GGA-PBEsol predicts that NiPtGeSi in P2<sub>1</sub>/m has a shortest distance between two atoms of 2.261 Å.

r²SCAN gives GaAlSc<sub>4</sub>N<sub>6</sub> in C2/m a shortest distance between two atoms of 2.113 Å.

GGA-PBEsol predicts that Mo<sub>2</sub>Ta<sub>2</sub>AsP<sub>3</sub> in Cm has a shortest distance between two atoms of 2.454 Å.

GGA-PBE predicts that Sn<sub>2</sub>HgAu<sub>9</sub> in C2 has a shortest distance between two atoms of 2.906 Å.

GGA-PBEsol gives ordered Ga<sub>0.5</sub>Al<sub>0.5</sub>As in Cm a shortest distance between two atoms of 2.456 Å.

GGA-PBE predicts that La2YLuO6 in Cm has a shortest distance between two atoms of 2.151 Å.

GGA-PBEsol predicts that Sn<sub>2</sub>Sb<sub>2</sub>Te<sub>5</sub> in Cm has a shortest distance between two atoms of 2.934 Å.

GGA-PBEsol gives WMoSi4 in C2/m a shortest distance between two atoms of 2.589 Å.

GGA-PBE gives TiMgO<sub>3</sub> in C2/m a shortest distance between two atoms of 1.770 Å.

r²SCAN gives monoclinic KO<sub>3</sub>Cl a shortest distance between two atoms of 1.489 Å.

GGA-PBE predicts that Ti2SiGe in C2/m has a shortest distance between two atoms of 2.615 Å.

GGA-PBEsol gives Sc<sub>3</sub>Y<sub>2</sub>N<sub>5</sub> in C2/m a shortest distance between two atoms of 2.240 Å.